DFT results

wolframite-type ScNbO4, Mn incorporated on the Sc sublattice (Mn_{Sc}), 1 in 4 by HSE06 → lattice constant a 4.774 Å, lattice constant b 5.679 Å, lattice constant c 5.040 Å, mean distance from the doped site to its 6 nearest neighbours 2.040 Å, change in volume per atom -1.514 %
Ag3SeF2 (space group Immm), (010) surface, 5.2 Å film by r2SCAN+SOC → surface energy 0.36 J/m2
monoclinic ordered InSbS1.5Te1.5 (space group Pm), freestanding sheet, 1 layer by MGGAC (remark: doubtful) → work function 5.51 eV
Y2Zn3Ge (space group Fmmm), neutral Ge vacancy, 36-atom cell by r2SCAN → density of states within about 0.4 eV of the Fermi level 0.533 states/eV per atom
hexagonal HfCu2Al (space group P6_3/mmc), neutral Cu interstitial (Cu_{i}), 32-atom cell, from the pure elements by HSE06 (remark: doubtful: it includes the strain energy of another functional's geometry) → formation energy 0.38 eV
(110) cubic MnRhTe surface (space group F-43m), 8.6 Å film by r2SCAN → magnetic moment 1.35 μB/atom
rhombohedral Pt3PdSe8 (space group R-3m), freestanding sheet, 1 layer by optB86b-vdW (remark: doubtful: it includes the strain energy of another functional's geometry) → formation energy -0.23 eV/atom
monoclinic LaZn5Ga7 (space group C2), neutral La-on-Ga antisite (La_{Ga}) (next to 7 Ga, 1 La and 6 Zn), 26-atom cell, from the pure elements by r2SCAN+SOC → formation energy -0.29 eV
TaNbW2Co12 (space group P3m1), neutral Ta-on-Co antisite (next to 8 Co, 1 Nb and 3 W), 48-atom cell by r2SCAN+rVV10 → density of states within about 0.4 eV of the Fermi level 0.649 states/eV per atom, spin polarisation near the Fermi level -14.34 %, net spin moment of the cell 17.3 μB, largest spin moment on one atom 0.901 μB
(010) monoclinic Ga3Al2NP4 surface (space group Cm), 7.5 Å film by HISS → ionization potential 6.37 eV
(100) tetragonal CaScSe2 surface (space group P4/nmm), 9.9 Å film by vdW-DF3-opt2 (remark: doubtful) → density of states within about 0.2 eV of the Fermi level 0.650 states/eV per atom
(110) tetragonal Sc2RuBi surface (space group P4/mmm), 6.9 Å film by r2SCAN → work function 3.85 eV